Simulation summary

formula	space group	system	theory	result
α-Ti	P63/mmc	+2.25% uniaxial strain along [0001], other dimensions held	DFT-LDA	DOS near EF (about ±0.2 eV) 1.088 states/eV per atom; average Fermi velocity 2.721 10⁵ m/s; elastic strain energy 5.258 meV per atom; σ_uniaxial (tensile > 0) 4.267 GPa
Pd2Au	P63/mmc, No. 194	at 6 GPa	DFT-LDA	DOS near EF (about ±0.2 eV) 1.326 states/eV per atom